Calculated properties

With hybrid DFT (HSE06), we obtain for hydrogen at an interstitial site near the interface of nitrided SiO2 with the polar basal faces of 4H-SiC (1.2 Å into the amorphous SiO2 from interface 2, the C face, (000-1), of 4H-SiC against nitrided SiO2, bonded to 1 N at charge +1, bonded to 1 O at charge -1) (remark: one site in one model; the H stays a proton, with its electrons on the stack's own atoms; this method missed its lab check) a Fermi contact term of the C-13 hyperfine interaction on the highest-spin-density atom, charge state 0 of 118.6 MHz.